Computed values

When CsPd2P2 (space group I4/mmm, No. 139) is calculated with DFT-r2SCAN, the computed Eg is 0.0 eV. We ran DFT-HSE06 on W2Si3As3SeS3 (space group R3, No. 146) and found that its computed Eg is 1.4 eV. When Cs2Cd3Te4 (space group P2/c) is calculated with DFT-HSE06, the computed Eg is 2.5 eV. When Cs2Cd3Te4 (phase not stated) is measured, the band gap is 2.5 eV. When VWO4 (space group P2/c, No. 13) is calculated with HSEsol, the computed Eg is 1.3 eV. We ran HSE06+D3 on RbZn2N2O2F7 (space group C2/m, No. 12) and found that its computed Eg is 3.5 eV. When BiIr3S6 (space group P-31c, No. 163) is calculated with DFT-r2SCAN, the computed Eg is 0.8 eV. We ran DFT-r2SCAN on LiAgV2Te3 (space group P63mc, No. 186) and found that its computed Eg is 1.2 eV. When CaTa3ON5 (space group P1, No. 1) is calculated with DFT-r2SCAN, the computed Eg is 2.3 eV.